Calculated properties

DFT (r2SCAN) run on tetragonal scandium niobate (ScNbO4) [I-4m2, no. 119], gap: HSE06, wavelength: 193, thickness: 500 finished: calculated Kane parameter Ep for the transition across the lowest direct bandgap = 1.96 eV
r2SCAN+rVV10 run on hexagonal Cu2K2SeS [P-6m2, no. 187] finished: calculated Kane parameter Ep for the transition across the lowest direct bandgap = 1.58 eV
DFT (r2SCAN) run on ZnGa4Se5 [P-3m1] finished: calculated Kane parameter Ep for the transition across the lowest direct bandgap = 2.70 eV
DFT (r2SCAN) run on orthorhombic CuSbTeS [Pnma, no. 62] finished: calculated Kane parameter Ep for the transition across the lowest direct bandgap = 0.42 eV
DFT (r2SCAN) run on rutile-type ZrO2 [P42/mnm] finished: calculated Kane parameter Ep for the transition across the lowest direct bandgap = 0.00 eV
DFT (r2SCAN) run on tetragonal Ta2O3Cl3 [P4/mmm, no. 123], gap: G0W0, wavelength: 589, thickness: 500 finished: calculated Kane parameter Ep for the transition across the lowest direct bandgap = 0.00 eV
r2SCAN+rVV10 run on tetragonal Cd2AsI [P-4m2, no. 115] finished: calculated Kane parameter Ep for the transition across the lowest direct bandgap = 10.36 eV
DFT (r2SCAN) run on orthorhombic ReK2N3 [Cmcm, no. 63] finished: calculated Kane parameter Ep for the transition across the lowest direct bandgap = 0.03 eV, calculated absorption onset offset E_onset − Eg = 0.44 eV
r2SCAN+rVV10 run on PtSnSe [Pca21], gap: HSE06, wavelength: 589, thickness: 500 finished: calculated Kane parameter Ep for the transition across the lowest direct bandgap = 0.13 eV
r2SCAN+U run on orthorhombic Fe2SrO4 [Pnma, no. 62], gap: HSE06, wavelength: 193, thickness: 500 finished: calculated Kane parameter Ep for the transition across the lowest direct bandgap = 0.01 eV
r2SCAN+U run on triclinic Rh7Cr12AlO48 [P1, no. 1] finished: calculated Kane parameter Ep for the transition across the lowest direct bandgap = 0.00 eV, calculated absorption onset offset E_onset − Eg = 0.14 eV, birefringence at 589 nm = 0.169, real part of the complex refractive index at 589 nm = 2.99
r2SCAN+U run on monoclinic RhCr2NaO8 [C2/m, no. 12] finished: calculated Kane parameter Ep for the transition across the lowest direct bandgap = 0.41 eV, calculated absorption onset offset E_onset − Eg = 0.27 eV, birefringence at 589 nm = 0.856, real part of the complex refractive index at 589 nm = 2.62
r2SCAN+rVV10 run on LiGaAs4 [F222] finished: calculated Kane parameter Ep for the transition across the lowest direct bandgap = 1.88 eV
DFT (r2SCAN) run on Ba3InP3 [Pnma], gap: G0W0, wavelength: 589, thickness: 50 finished: calculated Kane parameter Ep for the transition across the lowest direct bandgap = 0.00 eV
DFT (r2SCAN) run on InGaO2 [I4/mcm] finished: calculated Kane parameter Ep for the transition across the lowest direct bandgap = 0.00 eV
DFT (r2SCAN) run on rhombohedral lutetium oxide (Lu2O3) [R-3c, no. 167], gap: HSE06, wavelength: 1030, thickness: 500 finished: calculated Kane parameter Ep for the transition across the lowest direct bandgap = 0.84 eV